{"compound": "first transition state in the aqueous cleavage of the Si-P bond of Si(OH)3-PH2 (a cluster model of phosphorus-doped silicon) by HF", "system": "3 further explicit waters, etchant at 1 mol/L, associative path; at this point: Si-F forms and 2 H transfers", "method": "ωB97M-V/SMD//B3LYP-D4", "Wiberg index of the scissile Si–P bond to the leaving group": 0.87, "net atomic charge of the silicon centre from intrinsic atomic orbitals [e]": 1.64, "IAO partial charge of the leaving phosphorus atom [e]": -0.20, "bond order (Wiberg) of the nascent Si–F bond": 0.24}